Computed values

Compound, Symmetry, System, Functional, Result
TaWS2Se2, P3m1, -0.8% biaxial strain in the (0001) plane, vdW-DF-cx, density of states within about 0.2 eV of the Fermi level 0.432 states/eV per atom
ordered Mg0.25Cd0.5Zn0.25S, Pm, +1.2% biaxial strain in the (001) plane, LDA, "hole mass (harmonic mean over directions) 0.431 m_e; energy relative to the unstrained cell 1.857 meV/atom; mean in-plane stress, positive in tension 1.123 GPa"
Ga3PAsSb, Cm, -, PET-OMat-S (machine-learned potential), volume 24.8 Å³/atom
Al3N2P, P3m1, -, LDA+SOC, density of states within about 0.2 eV of the Fermi level 0.115 states/eV per atom
PbSnO2, P4mm, -, rev-vdW-DF2, lattice constant a 3.921 Å; lattice constant c 4.938 Å; density 7.830 g/cm³; mean distance to the nearest neighbour 2.259 Å
Li2NbBiO6, R3, +2% uniaxial strain along [0001], HSE06@PBE, calculated smallest direct gap 3.104 eV
GaBP2, P3m1, -, PET-MAD-S 1.6 (machine-learned potential), elastic constant C44 69.64 GPa
tetragonal SrZrO3, I4/mcm, -, HSE06, calculated smallest direct gap 5.237 eV